First-principles data

amorphous InGaZnO$_4$, Ga atom (bonded to 4 O; 3.34 Å from the defect) at an O vacancy holding one H (charge -1; as H on metal; the missing O was bonded to 1 In, 1 Ga and 2 Zn; nearest metals Ga at 2.0 Å, In at 2.1 Å, Zn at 2.3 Å, Zn at 2.4 Å and In at 3.6 Å) | LAK on r2SCAN geometries (remark: such values missed their lab check; a learned potential made the glass; it may ionize in a larger cell; metals trap two of the electrons, and in HSE06 such forms are almost never as stable as charge +1) | C_Q (e²qQ/h) of ⁷¹Ga -17.3 MHz